Simulation summary

formula	space group	system	functional	remark	total energy with respect to the Immm-ordered phase [meV atom⁻¹]
monoclinic NaIn2Br3	C2/c	C2 order with 56% unlike pairs	LDA	doubtful: it includes the strain energy of another functional's geometry	3.851
monoclinic Al3P2As	C2/m	C2/m order	HSE03	doubtful: it includes the strain energy of another functional's geometry	0.056
orthorhombic Ba2SrO3	Immm	Imm2 order	HSE06	-	0.000
monoclinic Y2S2Se	C2/m	-	HSE06	-	24.79
monoclinic CaPb2Te3	C2/c	-	HSE06	-	-0.158
monoclinic MgSn2Se3	C2/m	Imm2 order	vdW-DF-cx	doubtful: it includes the strain energy of another functional's geometry	0.107
Sr2CaMgCl8	Pmmm	-	GGA-PBEsol	-	9.975
Li2RuO3	C2/m	C2 order with 50% unlike pairs	MACE-MPA-0 (machine-learned potential)	doubtful: it relaxed to a cell whose proportions differ from the given one's by over 8%	-18.30
orthorhombic MoWTl2O8	Pmmm	-	rMS-RPBEl	doubtful: it includes the strain energy of another functional's geometry	7.204
Ca2CdO3	C2/c	-	r²SCAN	-	0.200